Calculated properties

* Cu3O6RaSmSr (space group P4mm): r2SCAN nearest neighbours (Cu–O) 1.79 Å, nearest neighbours (Sm–O) 2.43 Å, nearest neighbours (Sr–O) 2.75 Å, nearest neighbours (Ra–O) 2.79 Å